Simulation summary

With r2SCAN shifted to the HSE06 gap, we obtain for RhAsS (space group P2₁3, #198) an optical absorption coefficient for vertical transitions at a wavelength of 589 nm of 0.00 per μm and a theoretical maximum power conversion efficiency of a 0.5 μm thick solar cell from direct absorption of 14.3 %.
With r²SCAN, we obtain for Ta₇Ru₆B₈ (space group P6/m, #175) a reflectance at 450 nm of 59 %, a reflectance at 550 nm of 57 %, a reflectance at 633 nm of 55 % and a reflectance at 650 nm of 56 %.
With r²SCAN, we obtain for BaAlSn (space group P6₃/mmc, #194) an atomic volume of 32.6 Å³ per atom.
With r2SCAN+U, we obtain for PbFe(SeO4)2 (space group C2/m) a calculated band gap E_g of 2.28 eV.
With r2SCAN+U+rVV10, we obtain for K₃LiMn₂Br₉ (space group P3̄m1, #164) an average atomic basin volume of potassium from Bader analysis of 23.5 Å3, an average atomic basin volume of lithium from Bader analysis of 3.7 Å3, an average atomic basin volume of manganese from Bader analysis of 11.1 Å3 and an average atomic basin volume of bromine from Bader analysis of 36.9 Å3.
Calculations on LaMgPt₂Si₂ (space group P3̄m1, #164) with r²SCAN yield a La 5d projected DOS at the Fermi level (states/eV per La atom) of 0.77, a La 4f projected DOS at the Fermi level (states/eV per La atom) of 0.090, a Pt 5d projected DOS at the Fermi level (states/eV per Pt atom) of 0.25 and a Si 3p projected DOS at the Fermi level (states/eV per Si atom) of 0.49.
Calculations on CsCeHgTe₃ (space group Cmcm, #63) with r2SCAN+rVV10 yield an average atomic basin volume of cesium from Bader analysis of 39.3 Å3, an average atomic basin volume of cerium from Bader analysis of 22.5 Å3, an average atomic basin volume of mercury from Bader analysis of 27.4 Å3 and an average atomic basin volume of tellurium from Bader analysis of 47.0 Å3.
With r2SCAN+rVV10, we obtain for Sr₂BiAlSe₅ (space group Cmc2₁, #36) an electron effective mass m* of 0.53 m_0.